Computed values

monoclinic HfO2 in P21/c, Ca on Hf's site next to Nb on Hf's site, charge 0, spin 1/2, about C1 symmetry, nucleus: Nb with 7 O at 1.86 to 2.32 Å, part of the defect, 3.73 Å from the atom with the most spin by DFT-HSE06 (remark: transition-metal guests' couplings missed their lab check; this charge is never the stable one) -> smallest-magnitude principal value of the ⁹³Nb hyperfine tensor -0.45 MHz, ⁹³Nb HFC principal value (middle in magnitude) -0.70 MHz, largest-magnitude principal value of the ⁹³Nb hyperfine tensor -1.27 MHz, core contribution to the ⁹³Nb Fermi contact term 0.04 MHz